Within r2SCAN+D4, W4P3Te2 in R3m is found to have a crystallographic density D_x of 11.22 g/cm³, a decomposition energy (negative if stable) of 61 meV per atom and a total DOS at the Fermi energy of 0.32 per eV per atom.
Ni5SbTe2 in I4/mmm was studied in r2SCAN+rVV10, where its crystallographic density D_x equals 8.24 g/cm³, its decomposition energy (negative if stable) equals -14 meV per atom, its cohesive energy E_c equals 4.24 eV per atom and its total DOS at the Fermi energy equals 0.63 per eV per atom.
Hf5OsGe3 in P63/mcm was studied in DFT-PBEsol, where its crystallographic density D_x equals 13.15 g/cm³, its decomposition energy (negative if stable) equals 205 meV per atom and its total DOS at the Fermi energy equals 0.58 per eV per atom.
NaCuMgTiO4 in P21/m was studied in r2SCAN+U, where its crystallographic density D_x equals 4.22 g/cm³ and its decomposition energy (negative if stable) equals 13 meV per atom.
ordered GeTe0.25Se0.75 in R3m was studied in r2SCAN+rVV10, where its crystallographic density D_x equals 5.56 g/cm³, its decomposition energy (negative if stable) equals 66 meV per atom and its cohesive energy E_c equals 3.48 eV per atom.
Within DFT-r2SCAN, MnVO3-II is found to have a crystallographic density D_x of 5.21 g/cm³, a decomposition energy (negative if stable) of 53 meV per atom, a cohesive energy E_c of 5.64 eV per atom and a total DOS at the Fermi energy of 0.26 per eV per atom.
HfTaWB2 in Amm2 was studied in DFT-r2SCAN, where its crystallographic density D_x equals 14.69 g/cm³, its decomposition energy (negative if stable) equals 80 meV per atom, its cohesive energy E_c equals 7.58 eV per atom and its total DOS at the Fermi energy equals 0.34 per eV per atom.
Cs3CuO3 in P-1 was studied in DFT-r2SCAN, where its crystallographic density D_x equals 5.31 g/cm³, its decomposition energy (negative if stable) equals 10 meV per atom and its cohesive energy E_c equals 3.22 eV per atom.
Within DFT-r2SCAN, Na2HfO3 in C2/m is found to have a crystallographic density D_x of 6.17 g/cm³, a decomposition energy (negative if stable) of -100 meV per atom and a cohesive energy E_c of 5.69 eV per atom.
Within SCAN, Ba6Ga2N6H3F in P-1 is found to have a crystallographic density D_x of 5.39 g/cm³.
SrMgNiH4 in P213 was studied in DFT-r2SCAN, where its crystallographic density D_x equals 3.57 g/cm³, its decomposition energy (negative if stable) equals -55 meV per atom and its cohesive energy E_c equals 3.00 eV per atom.
Within DFT-r2SCAN, MgRhIn4 in Pmma is found to have a crystallographic density D_x of 7.36 g/cm³, a decomposition energy (negative if stable) of 25 meV per atom, a cohesive energy E_c of 3.07 eV per atom and a total DOS at the Fermi energy of 0.31 per eV per atom.